Simulation summary

We ran r2SCAN on Ta2Au [No. 69] and found that its DOS at the Fermi level is 0.56 per eV per atom.